Simulation summary

CaAuIn [P-6m2] by r2SCAN meta-GGA -> nearest neighbours (Au–In) 2.76 Å, nearest neighbours (Ca–Au) 3.32 Å
SrP2TeO8 [#14] by r2SCAN meta-GGA -> nearest neighbours (P–O) 1.49 Å, nearest neighbours (Te–O) 1.92 Å, nearest neighbours (Sr–O) 2.51 Å
Y2Cu3Ga [Fmmm] by r2SCAN meta-GGA -> nearest neighbours (Cu–Ga) 2.42 Å, nearest neighbours (Cu–Cu) 2.43 Å, nearest neighbours (Y–Cu) 3.01 Å
RhPd3B2 (rhodium palladium boride) [#6] by r2SCAN meta-GGA -> nearest neighbours (Rh–B) 2.04 Å, nearest neighbours (Pd–B) 2.12 Å